fluorite-type mercury difluoride | DFT-PBEsol | formation enthalpy -1.41 eV per atom; vs expt.: formation enthalpy -422.6 kJ/mol (fluorite (C1), 298.15 K)